Simulation summary

HSE06 run on VAgSrTe₃(010) in P2₁/m, film thickness 4.2 Å (remark: doubtful) finished: E_vac − E_CBM = 4.3 eV
WC run on Pd₂ZrBaSb₂(11-20) in P-3m1, film thickness 4.6 Å finished: E_vac − E_CBM = 3.5 eV
HSE06 run on Pb₃SeTe₂(100) in Pmmn, film thickness 6.7 Å finished: E_vac − E_CBM = 4.4 eV
HISS run on half-Heusler RuVSb(110) in F-43m, film thickness 6.3 Å finished: E_vac − E_CBM = 4.1 eV
HSE06 run on inverse perovskite Sr₃GeO(001) in Pnma, film thickness 10.6 Å finished: E_vac − E_CBM = 1.6 eV
GGA-PBEsol run on LiKO(001) in Cmce, film thickness 9.6 Å finished: E_vac − E_CBM = 2.0 eV
GGA-PBEsol run on Tl₅F₃Br₂(010) in C2/m, film thickness 6.4 Å finished: E_vac − E_CBM = 3.0 eV
GGA-PBEsol run on SrAlSiH in P3m1, (11-20) surface, 4.2 Å film finished: E_vac − E_CBM = 3.3 eV
WC run on AlGaSe₃, Ge_Ga in a sheet, 1-in-6 replacement (remark: doubtful) finished: E_vac − E_CBM = 4.9 eV
HSE12 run on ThOI2 in R3m, sheet, 1 layer finished: E_vac − E_CBM = 3.8 eV
r²SCAN+D3(BJ)-ATM run on BaMoF6 in R-3m, (11-20) surface, 11.2 Å film finished: E_vac − E_CBM = 5.4 eV
GGA-PBEsol run on Pt₃TeS₂Se₃, 2D sheet (remark: doubtful) finished: E_vac − E_CBM = 4.2 eV